Calculated properties

| formula | space group | theory | result |
|---|---|---|---|
| Zr2HfIn3 | P4/mmm | GGA-PBEsol | ΔE_f -0.34 eV/atom |
| monoclinic AsS₂Sb₃Se₄ | Cm | MACE-MPA-0+D3(BJ) (machine-learned potential) | lowest optical phonon frequency at Γ (imaginary shown as negative) 41.18 cm^-1 |